DFT results

## Y2InSbTe6 (Cm, #8)
rVV10 results
E_form: -0.76 eV atom⁻¹

## YScZn2Ga2 (P-3m1)
DFT-PBEsol results
E_form: -0.60 eV atom⁻¹